Calculated properties

Ag2Pd9Pt (space group P4/mmm, No. 123), cadmium substituting for silver, 1 in 4 | r²SCAN+SOC (remark: doubtful: it includes the strain energy of another functional's geometry) | substitution energy E_sub -1.08 eV
In5Ga3As8 (space group R3), Al substituting for Ga, 1 in 6 | r2SCAN | substitution energy E_sub -0.34 eV
Ga2HfTi (space group P4/mmm, No. 123), molybdenum substituting for hafnium, 1 in 8 | PET-OMAD-S (machine-learned potential) | substitution energy E_sub 0.75 eV
Ag3VS3Se (space group R3m), Cd substituting for Ag, 1 in 12 | GAM (remark: doubtful: it includes the strain energy of another functional's geometry) | substitution energy E_sub -0.46 eV
RhCo3Sb12 (space group R-3), Pb substituting for Sb (next to 1 Co, 1 Rh and 2 Sb), 1 in 24 | GAM (remark: doubtful) | substitution energy E_sub 0.91 eV
KTlSe3 (space group Cmc21), Sn substituting for Tl, 1 in 8 | r²SCAN+SOC (remark: doubtful: it includes the strain energy of another functional's geometry) | substitution energy E_sub 0.69 eV
Bi2Ge3O9 (space group P6_3/m, No. 176), boron substituting for germanium, 1 in 6 | HSE06 | substitution energy E_sub 0.39 eV
Cd4S5Zn (space group I-4, No. 82), bromine substituting for sulfur (next to 4 Cd), 1 in 15 | PBEsol | substitution energy E_sub 0.80 eV